Calculated properties

Compound, Case, Method, Remark, Nuclear quadrupole interaction constant C_Q(¹¹⁵In) [MHz]
amorphous InGaZnO4 of low density (5.53 g/cm³), "In atom (bonded to 5 O; to 4 O without the defect; 3.88 Å from the defect) at interstitial H (charge -1; as a hydroxyl; nearest metals Zn at 2.3 Å, In at 2.6 Å, Zn at 2.9 Å, In at 2.9 Å and Ga at 2.9 Å)", LAK on r²SCAN geometries, "such values missed their lab check, which had only other elements; a learned potential made the glass; metals trap two of the electrons, and in HSE06 such forms are almost never as stable as charge +1", -136